Computed values

Crystal  Symmetry  System  experiment  Method  Remark  Result
NbO<sub>5</sub>Ta  Pmn2<sub>1</sub>, orthorhombic  (001)-plane biaxial strain: -1.5%  -  DFT-LDA  doubtful  E<sub>strained</sub> − E<sub>unstrained</sub> 7.542 meV/atom
CuGaBTe4  I-4  -  -  PET-OMAD-S (machine-learned potential)  -  K<sub>0</sub> 43 GPa
ordered GaTe<sub>0.375</sub>Se<sub>0.375</sub>S<sub>0.25</sub>  Pm, monoclinic  -  -  SevenNet-l3i5+D3(BJ) (machine-learned potential)  -  V/N 26.1 A^3/atom
B1 MgTe  -  -  -  DFT (PBEsol)  -  average high-frequency dielectric constant 8.901; orientationally averaged refractive index in the long-wavelength limit 2.983; optical birefringence (extraordinary minus ordinary) 0.000
SnZnSe2  P-6m2  -  -  r²SCAN+rVV10  -  E<sub>f</sub> -0.44 eV/atom
ordered Zr<sub>0.25</sub>Ti<sub>0.75</sub>Si  P2<sub>1</sub>/m, monoclinic  uniaxial strain ε = +1.5% along [010]  -  r2SCAN meta-GGA  -  maximum distance from Zr to its first-shell neighbors 2.839 Å; mean transverse normal strain -0.423 %
F<sub>3</sub>Lu  P-3c1, trigonal  uniaxial strain ε = +1.2% along [0001]  -  MACE-MPA-0 (machine-learned potential)  -  E<sub>strained</sub> − E<sub>unstrained</sub> 0.921 meV/atom; tension-positive uniaxial stress 2.179 GPa
SnGeO4  I-4m2  -  -  HSE06 hybrid DFT  -  computed band-gap energy 2.67 eV
GaLuO<sub>3</sub>  P6<sub>3</sub>/mmc, hexagonal  (0001)-plane biaxial strain: +0.5%  -  PET-OMAD-S (machine-learned potential)  -  softest optical mode frequency at q = 0 (negative if unstable) 68.09 1/cm
AlAsIn<sub>5</sub>P<sub>5</sub>  P3m1, trigonal  uniaxial strain ε = +0.8% along [1-100]  -  GFN1-xTB (tight binding)  -  V/N 25.8 A^3/atom
Mo<sub>2</sub>S<sub>10</sub>Sn<sub>3</sub>  C2/m, monoclinic  uniaxial strain ε = +2.4% along [010]  -  rev-vdW-DF2  -  maximum distance from Sn to its first-shell neighbors 2.609 Å; mean transverse normal strain -0.942 %
ordered GeS<sub>0.5</sub>Se<sub>0.25</sub>Te<sub>0.25</sub>  Pm, monoclinic  (001)-plane biaxial strain: -1%  -  rev-vdW-DF2  -  direction-averaged hole mass m<sub>h</sub> (harmonic mean) 0.513 m_e; E<sub>strained</sub> − E<sub>unstrained</sub> 1.564 meV/atom; average in-plane stress (σ<sub>xx</sub> + σ<sub>yy</sub>)/2 (tensile > 0) -0.980 GPa
ordered Hf<sub>0.5</sub>Zr<sub>0.5</sub>MoO<sub>4</sub>  C222, orthorhombic  -  -  DFT (PBEsol)  -  V/N 13.4 A^3/atom
Pr2PdO4  I4/mmm  -  -  DFT (PBEsol)  doubtful: the cells may be in different spin or electronic states, so their differences needn't come from the stated change  V/N 13.1 A^3/atom
GeS<sub>2</sub>Sb<sub>2</sub>Te<sub>2</sub>  R3m, rhombohedral  (0001)-plane biaxial strain: +3%  -  DFT-LDA  -  E<sub>strained</sub> − E<sub>unstrained</sub> 12.70 meV/atom; average in-plane stress (σ<sub>xx</sub> + σ<sub>yy</sub>)/2 (tensile > 0) 2.625 GPa
AgClInP  P-6m2, hexagonal  -  -  DFT (PBE)  -  E<sub>f</sub> 0.00 eV/atom
ordered Cd<sub>0.5</sub>Hg<sub>0.5</sub>S  R3m, rhombohedral  under biaxial strain of +2.4% in the (0001) plane, other dimensions fixed  -  PET-OMAD-S (machine-learned potential)  -  E<sub>strained</sub> − E<sub>unstrained</sub> 11.52 meV/atom; average in-plane stress (σ<sub>xx</sub> + σ<sub>yy</sub>)/2 (tensile > 0) 2.926 GPa
ordered Al<sub>0.75</sub>Ga<sub>0.25</sub>P  P-43m, cubic  under biaxial strain of +1.6% in the (111) plane, other dimensions fixed  -  HSE06@PBE  -  computed band-gap energy 2.27 eV
HfO<sub>8</sub>W<sub>3</sub>  P2/m, monoclinic  -  -  PET-OMAD-S (machine-learned potential)  -  K<sub>0</sub> 256 GPa
SrPbZrTiO6  Pmm2  +3% uniaxial strain along [001], other dimensions held  -  HSE06 hybrid DFT  -  computed min. direct gap 4.338 eV
O<sub>13</sub>Pb<sub>4</sub>Sb<sub>2</sub>Zr<sub>2</sub>  Imm2, orthorhombic  uniaxial strain ε = -1.2% along [100]  -  r2SCAN meta-GGA  -  maximum distance from O to its first-shell neighbors 2.324 Å; mean transverse normal strain 0.342 %
ordered Mg<sub>0.5</sub>Zn<sub>0.5</sub>O  P-4m2, tetragonal  -  -  MACE-MPA-0 (machine-learned potential)  -  V/N 12.3 A^3/atom
ordered Ge<sub>2.5</sub>Sn<sub>0.5</sub>N<sub>4</sub>  Pm, monoclinic  (100)-plane biaxial strain: +0.5%  -  DFT (PBEsol)  doubtful  direction-averaged hole mass m<sub>h</sub> (harmonic mean) 8.001 m_e
BrLuS  Pmmn, orthorhombic  -  density 5.67 g/cm³ (FeOCl type, X-ray density)  rev-vdW-DF2  -  crystallographic density D<sub>x</sub> 5.775 g/cm^3; avg. NN distance r<sub>NN</sub> 2.683 Å; unit-cell edge length a 3.923 Å; cell parameter along the b axis 5.257 Å; unit-cell parameter c 8.000 Å; Lu-site bond length averaged over the 6 nearest neighbours 2.691 Å